{"formula": "Mn₂MoWP₄", "sg": "P6̄m2", "xc": "r2SCAN", "resistivity times mean free path along worst axis [×10⁻¹⁶ Ω m²]": 25.8}
{"formula": "Au₈Mn₂Mg", "sg": "C2/m", "xc": "r2SCAN", "resistivity times mean free path along worst axis [×10⁻¹⁶ Ω m²]": 21.5}
{"formula": "Ag₂Mg", "sg": "Cmcm", "xc": "r2SCAN", "resistivity times mean free path along worst axis [×10⁻¹⁶ Ω m²]": 10.1}
{"formula": "YLa₂Se₃", "sg": "P3̄m1", "xc": "r2SCAN+rVV10", "resistivity times mean free path along worst axis [×10⁻¹⁶ Ω m²]": 14.3}
{"formula": "Ru₃CoCa₂B₄", "sg": "P4̄m2", "xc": "r2SCAN", "resistivity times mean free path along worst axis [×10⁻¹⁶ Ω m²]": 92.5}
{"formula": "ScHf2Ir9", "sg": "P4/mmm", "xc": "r2SCAN", "resistivity times mean free path along worst axis [×10⁻¹⁶ Ω m²]": 10.2}
{"formula": "Sc₈Ge₃PTe₄", "sg": "R3̄m", "xc": "r2SCAN", "resistivity times mean free path along worst axis [×10⁻¹⁶ Ω m²]": 45.0}
{"formula": "Ni₃Co₅", "sg": "Cmmm", "xc": "r2SCAN", "resistivity times mean free path along worst axis [×10⁻¹⁶ Ω m²]": 7.77, "spin polarisation of current [%]": 68}
{"formula": "PtRh₃La₂Si₄", "sg": "P4̄m2", "xc": "r2SCAN", "resistivity times mean free path along worst axis [×10⁻¹⁶ Ω m²]": 55.0}
{"formula": "BiPdSr", "sg": "Pnma", "xc": "r2SCAN+rVV10", "resistivity times mean free path along worst axis [×10⁻¹⁶ Ω m²]": 33.7}
{"formula": "In₃ZrSc", "sg": "P2₁/c", "xc": "r2SCAN", "resistivity times mean free path along worst axis [×10⁻¹⁶ Ω m²]": 39.5}
{"formula": "LaIr2Al3", "sg": "Cmcm", "xc": "r2SCAN", "resistivity times mean free path along worst axis [×10⁻¹⁶ Ω m²]": 21.3}
{"formula": "GaInScY", "sg": "P4mm", "xc": "r2SCAN", "resistivity times mean free path along worst axis [×10⁻¹⁶ Ω m²]": 20.1}
{"formula": "Al₂Pt₂Sr", "sg": "I4/mmm", "xc": "r2SCAN", "resistivity times mean free path along worst axis [×10⁻¹⁶ Ω m²]": 27.3}
{"formula": "Dy7Co4InGe12", "sg": "P4/m", "xc": "r2SCAN", "resistivity times mean free path along worst axis [×10⁻¹⁶ Ω m²]": 58.8}
{"formula": "SnIn₅Pt₃", "sg": "C2/c", "xc": "r2SCAN", "resistivity times mean free path along worst axis [×10⁻¹⁶ Ω m²]": 13.8}